Within HSE06 with spin–orbit coupling, Ca3Ir(CN)3 in P63/m is found to have an intrinsic Seebeck coefficient at 900 K of -588 μV/K.
double perovskite RuLa$_{2}$NaO$_{6}$ was studied in r2SCAN and HSE06, where its ε$_{inf}$ equals 4.70, its ε$_{0}$ − ε$_{∞}$ equals 16.4, its refractive index (RI) equals 2.17, its Δn equals 0.064, its R (below E$_{g}$) equals 0.136 and its electronic polarizability volume equals 17.6 Å³ per formula unit.
Within r2SCAN with spin–orbit coupling, electrons in C2H2N8O3Pb in C2/c is found to have a maximum PF/τ at 300 K of 8.3 ×10¹⁰ W/(m K² s), a maximum PF/τ at 600 K of 11 ×10¹⁰ W/(m K² s) and a maximum PF/τ at 900 K of 12 ×10¹⁰ W/(m K² s).
Within r2SCAN, ZnCuLa$_{2}$As$_{2}$O$_{2}$ in P$\bar{4}$m2 is found to have a phonon free energy at 50 K of 35 meV per atom, a phonon free energy at 100 K of 31 meV per atom, a phonon free energy at 200 K of 12 meV per atom, a phonon free energy at 298 K of -17 meV per atom, a phonon free energy at 600 K of -149 meV per atom and a phonon free energy at 1000 K of -382 meV per atom.
Within r2SCAN with spin–orbit coupling, Sn$_{4}$CaTe$_{5}$ in Immm (remark: The undoped crystal's own electrons and holes change the coefficient by 10 μV/K or more up to 10¹⁸ per cm³ at 600 K and up to 10¹⁹ at 900 K, and the second set's often at heavier doping and lower temperature too. Those values hang on the gap, and on giving electrons and holes the same relaxation time. r2SCAN usually makes a gap too narrow. HSE06 gives these bands a gap of 0.40 eV) is found to have an intrinsic Seebeck coefficient along the a axis at 300 K of 182 μV/K, an intrinsic Seebeck coefficient along the a axis at 600 K of 154 μV/K, an intrinsic Seebeck coefficient along the a axis at 900 K of 121 μV/K, an intrinsic b-axis thermopower at 300 K of 47 μV/K, an intrinsic b-axis thermopower at 600 K of -11 μV/K and an intrinsic b-axis thermopower at 900 K of -8 μV/K.
Within r2SCAN, Al$_{3}$MnZn$_{2}$S$_{8}$ in R$\bar{3}$m is found to have an upper limit of the phonon spectrum of 448 cm⁻¹, an average phonon frequency of 246 cm⁻¹, a Debye temperature from the mean phonon frequency of 471 K, a largest frequency gap in the phonon band structure of 0 cm⁻¹, a phonon zero-point energy E$_{ZP}$ of 45.7 meV per atom and a constant-volume specific heat (Cv, 298 K) of 0.587 J/(g K).
Electrons as charge carriers in TiYNaO$_{4}$ in Pbcm was studied in r2SCAN with spin–orbit coupling, where its maximum PF/τ at 300 K equals 9.2 ×10¹⁰ W/(m K² s), its maximum PF/τ at 600 K equals 18 ×10¹⁰ W/(m K² s) and its maximum PF/τ at 900 K equals 25 ×10¹⁰ W/(m K² s).
SnCaS$_{2}$ in P2$_{1}$/m was studied in r2SCAN+rVV10, where its rms vibrational amplitude of Ca in the a direction at 298 K equals 0.101 Å, its RMS atomic displacement (Ca, b axis, 298 K) equals 0.098 Å, its u$_{rms}$,∥c(Ca, 298 K) equals 0.093 Å, its rms vibrational amplitude of Sn in the a direction at 298 K equals 0.115 Å, its RMS atomic displacement (Sn, b axis, 298 K) equals 0.106 Å and its u$_{rms}$,∥c(Sn, 298 K) equals 0.156 Å.